crystal  system  functional  remark  projectile depth at 37.1 fs [Å]  projectile depth at 43.3 fs [Å]  projectile depth at 57.2 fs [Å]  projectile depth at 70.1 fs [Å]  projectile depth at 129.8 fs [Å]  projectile depth at 183.8 fs [Å]
Cl-terminated Si₀.₅Ge₀.₅(100)-(2×1) (one Cl per dimer atom)  one impact of a neutral 25 eV Ar atom, incident along the normal, aimed at a point 0.1 Å from the middle of the widest gap between the top atoms, on a line that passes 1.85 Å from Ge 1.2 Å below the top and 0.23 Å from Ge 2.5 Å below the top, slab at 0 K, depths below the host's highest atom, negative above it  r2SCAN molecular dynamics  one trajectory, not a mean  -0.66  -0.01  1.09  1.06  -0.88  -2.68